Simulation summary

formula, space group, lab value, method, result
monoclinic Cs3Ag4C16Cl7, Pm, -, r²SCAN+rVV10, mass density 4.01 g/cm3; energy relative to competing phases 43 meV per atom; E_coh 5.53 eV per atom; total density of states (TDOS) at EF 0.00 per eV per atom
monoclinic U2BC, P21/m, -, r2SCAN, mass density 14.47 g/cm3; energy relative to competing phases 205 meV per atom; E_coh 6.38 eV per atom; total density of states (TDOS) at EF 0.96 per eV per atom
hexagonal Ta3Co3B2P, P-6, -, r2SCAN, mass density 12.43 g/cm3; energy relative to competing phases 58 meV per atom; E_coh 6.60 eV per atom; total density of states (TDOS) at EF 0.41 per eV per atom
Ca3V2O8, R-3m, "Ca3V2O8 (II, trigonal, R3c): density 3.172 g/cm³", r2SCAN, mass density 3.22 g/cm3; energy relative to competing phases 37 meV per atom; E_coh 5.99 eV per atom
orthorhombic Ce2MnN3, Immm, -, r2SCAN, mass density 7.60 g/cm3; energy relative to competing phases -109 meV per atom; E_coh 5.74 eV per atom; total density of states (TDOS) at EF 0.70 per eV per atom
tetragonal Ta4W4NiSe, P4/nmm, -, r²SCAN+rVV10, mass density 15.99 g/cm3; E_coh 7.67 eV per atom; total density of states (TDOS) at EF 0.44 per eV per atom
trigonal AlWReO8, P3m1, -, r²SCAN+rVV10, mass density 5.57 g/cm3; E_coh 6.18 eV per atom
KCaBiI6, C2, -, r2SCAN, mass density 3.95 g/cm3; energy relative to competing phases 17 meV per atom; E_coh 2.63 eV per atom